{"formula": "non-crystalline InGaZnO4", "case": "Zn atom (neighbours O at 1.89, 1.94 and 2.08 Å; H at 1.66 Å; nearest metal Zn at 2.98 Å; 1.66 Å from the defect) at an O vacancy holding one H (charge -1; as H on metal; the missing O was bonded to 1 In and 3 Zn; nearest metals Zn at 1.7 Å, Zn at 1.9 Å, Zn at 2.6 Å, In at 3.1 Å and Ga at 3.3 Å)", "xc": "DFT (r2SCAN)", "remark": "not checked against measurements; a learned potential made the glass; metals trap two of the electrons, and in HSE06 such forms are almost never as stable as charge +1; without the cell's charged background, about 0.2 eV higher per unit of positive charge; with the core hole its sign may differ", "Zn 1s BE shift (initial state only) vs. mean Zn BE of the defect-free film [eV]": 0.30, "defect-induced initial-state shift in the Zn 1s binding energy of the same atom [eV]": 0.73}
{"formula": "Si0.5Ge0.5(100)(2×1) with one H at each end of every dimer, after taking up 3.3 × 10¹⁴ HCl/cm²", "case": "recoil ejection of GeH2 from the surface, individual trajectory after a 5.147 eV surface-normal kick toward the vacuum on GeH2 as a whole, linked to the slab by 2 Ge–Ge bonds, its Ge located 3.37 Å below the uppermost atom, 1.22 nm² cell at 0 K", "xc": "r2SCAN molecular dynamics", "GeH2 height at 249.87 fs relative to its initial position [angstrom]": 3.5, "GeH2 height at 304.87 fs relative to its initial position [angstrom]": 4.02, "GeH2 height at 355.47 fs relative to its initial position [angstrom]": 4.5, "GeH2 height at 406.07 fs relative to its initial position [angstrom]": 5}
{"formula": "α-Al2O3", "case": "C–vacancy defect pair (C_Al–v_O), charge +3, C1 symmetry, local vibrational mode: the 3rd highest of 3, mostly of atoms other than the defect's C", "xc": "RPBE at r2SCAN's lattice", "remark": "its lab check passed, but had no case like this", "ν_harm [cm^-1]": 1070}
{"formula": "(10-14) surface of MnCl2", "case": "reaction Mn* + 2 Cl* + 2 PMe3(g) → Mn vacancy + MnCl2(PMe3)2(g) at a top Mn atom (originally bonded to 5 Cl), 1.58 nm² supercell", "xc": "RPBE//r2SCAN+rVV10", "remark": "not checked against measurements", "overall reaction energy per removed atom [eV]": -0.38}
{"formula": "Pca2₁ ZrO2 with Gd on 12.5% and Ta on 12.5% of the cation sites", "case": "0 GPa, Zr24Gd4Ta4O64 quasirandom supercell, single configuration", "xc": "DFT (r2SCAN)", "remark": "not checked against measurements; uncertain, as one strain is very soft", "bulk modulus K (VRH) [GPa]": 164, "shear modulus G (VRH) [GPa]": 92}
{"formula": "a-SiO2 (4.1 OH/nm²)", "case": "MoO2Cl2 adsorbed on a full inhibitor layer of (3-aminopropyl)triethoxysilane (bound by APTES + H* → SiC7H18NO2* + C2H6O; 1.4 per nm²), surface cell area 1.45 nm²", "xc": "transition-state theory on rev-vdW-DF2//r2SCAN+rVV10", "remark": "not checked against measurements; one patch of a glass that a learned potential made; the slab has a lower form; with estimated vibrations", "activation energy for molecular desorption from the Arrhenius equation at 400 °C [eV]": 0.76, "log10 of the molecular desorption rate constant in s⁻¹ at 250 °C": 11.0, "log10 of the molecular desorption rate constant in s⁻¹ at 400 °C": 12.7}
{"formula": "Ruddlesden-Popper-type Sr3Ti2O7", "case": "monodomain epitaxial (001) film, misfit strain -1%, I4/mmm symmetry, a ≤ b in the ideal RP setting, at 0 K and constant strain", "xc": "r2SCAN+rVV10 with PBEsol's Born charges and ε∞", "remark": "this method missed its lab check", "large-signal εr (E ⊥ film plane, ±1 MV/cm)": 30.8, "out-of-plane induced polarization at 1 MV/cm [μC/cm²]": 2.64, "volumetric energy storage density (ESD) at 1 MV/cm applied across the film thickness [J/cm³]": 1.32}
{"formula": "pristine iridium (111) substrate", "case": "S atom (in F3S; bonded to 3 F, and to 3 Ir of the surface) of reacted SF4 (split into F3S (on Ir) and F (on Ir)), adsorbate coverage of 0.98 per nm²", "xc": "r2SCAN ΔSCF on r2SCAN+rVV10 geometries", "remark": "not checked against measurements; other products may be lower", "sulfur 2p3/2 core-electron binding energy shift (ΔCEBE) from S bonded to 4 F in gaseous SF4, after addition of the work function of the surface without adsorbate [eV]": -5.72, "initial-state S 2p3/2 binding energy shift (vs. S bound to 4 F in gaseous SF4, work function of the adsorbate-free surface added) [eV]": -0.99, "screening contribution to the S 2p3/2 binding energy shift with respect to S bound to 4 F in gaseous SF4, with the work function of the adsorbate-free surface added [eV]": -4.73}
{"formula": "reaction MoH2F4(g) + e⁻ → MoH2F3(g) + F⁻(g)", "xc": "PBE0-D3(BJ)//ωB97X-D3(BJ)", "remark": "not checked against measurements", "thermochemical threshold Eth(0 K) [eV]": 0.34}
{"formula": "N3≡Ga• dangling bond near the Al2SiO5/GaN(0001) interface", "case": "0.9 Å into the GaN from interface 1, the Ga face, (0001), of GaN against Al2SiO5, total charge 0, reaction: Ga• + H2 → Ga-H + H", "xc": "r2SCAN+rVV10", "remark": "one path at one site in one model; the end was held apart, and is no minimum; the released atom ends up bonded, not free; not checked against measurements", "EFS − E(DB⁰) − E(H2, gas) [eV]": 1.34}
{"formula": "reaction ring-C6* → chain-C6* on Al-terminated θ-CuAl2(001)", "case": "chain-C6: a chain of bare carbon atoms, ring-C6: a ring of bare carbon atoms", "xc": "harmonic transition-state theory on r2SCAN+rVV10//rev-vdW-DF2", "remark": "the same calculation in rev-vdW-DF2 missed its lab check on barriers", "log10 kr (s⁻¹) for the reverse reaction at 300 °C": -7.7}
{"formula": "amorphous In-Ga-Zn-O (In:Ga:Zn = 3:1:1)", "case": "In atom (neighbours O at 2.03, 2.03, 2.14, 2.23 and 2.23 Å; nearest metal Ga at 3.05 Å; 2.49 Å from the defect) at an O vacancy (charge +2; the missing O was bonded to 2 In and 2 Zn; nearest metals Zn at 2.2 Å, In at 2.4 Å, In at 2.5 Å, Zn at 2.7 Å and Ga at 3.4 Å)", "xc": "LAK on r2SCAN geometries", "remark": "such values missed their lab check, which had only other elements; a learned potential made the glass", "¹¹⁵In quadrupolar coupling constant C_Q [MHz]": -303, "EFG asymmetry parameter η": 0.23}